ScSeBr [Pmmn] by r2SCAN meta-GGA -> high-frequency relative permittivity 5.70